## otherwise H-saturated Si(001)(2×1), reaction SiH2Cl* → SiH* + HCl(g) (elimination from an adsorbed fragment; the group's Cl leaves with one of its own H atoms) at the two atoms of one dimer (Si-SiH2Cl and Si-H), slab model with a 2.36 nm² lateral cell
r2SCAN+rVV10 results
remark: not checked against measurements
activation energy from the start of the reaction path: 2.90 eV
reverse barrier from the adsorbed products: 0.26 eV

## non-crystalline SiO₂ with 4.1 surface OH groups per square nanometer, reaction Ru(PhEt)(Et-chd) → Ru(PhEt)* + Et-chd (Ru(PhEt)(Et-chd) = (1-ethyl-1,4-cyclohexadiene)(ethylbenzene)ruthenium) at a full inhibitor layer of (dimethylamino)trimethylsilane (bound by SiMe3(NMe2) + H* → SiC3H9* + C2H7N; 2.8 per nm²), 1.45 nm² of surface per supercell
HSE06-D3(BJ)//r2SCAN+rVV10 results
remark: not checked against measurements; a higher saddle may lie on the way; crowded by its periodic images; from a constrained structure, not a true saddle; one patch of a glass that a learned potential made; the constraint may raise the top; the slab has a lower form; the top is only rough
barrier height measured from the adsorbed state: 4.04 eV